First-principles data

interstitial hydrogen in low-density amorphous InGaZnO₄ (5.53 g/cm³), model 3 (168 atoms/cell) / HSE06 (relaxed in HSE06) (remark: a learned potential made the glass; the activation energy is too high, to judge by measurements; the highest saddle's energy is only estimated) / activation energy for long-range migration out of the deepest trap site, charge +1 1.42 eV